DFT results

At the optB88-vdW level, tetragonal InSn (space group P4/mmm, #123) (at 3 GPa) (remark: without LO-TO splitting) shows a highest-frequency Γ mode without LO–TO splitting of 97 cm-1.